Simulation summary

ScSn2NbO6 [P4/mmm]
functional: r²SCAN
lowest optical-branch frequency at the BZ center (negative for an imaginary mode): -242.8 cm-1